DFT results

We ran HSE06-D3(BJ)//r²SCAN+rVV10 on the etch step (*O)3Sn(OH) + HF(g) → (*O)3SnF + H2O(g) (HF replacing OH; Sn in place of the reacting Si atom) on single-silanol-terminated (101) surface of α-cristobalite SiO2 with a hydroxyl density of 4.9 nm⁻² (A_cell = 1.63 nm²) and found that its calculated thin-slab bandgap (before the etch step, surface states included) is 6.24 eV, its slab HOMO energy vs. vacuum before the reaction step is -9.16 eV, its lowest unoccupied level of the slab relative to the vacuum level before reaction is -2.92 eV, its calculated thin-slab band gap including surface states after the reaction step and removal of any gaseous product is 6.22 eV, its E_HOMO of the reacted slab (E_vac = 0, any gas product removed) is -9.18 eV and its lowest unoccupied eigenvalue of the reacted slab, referenced to the vacuum level, with no gas-phase products present is -2.96 eV.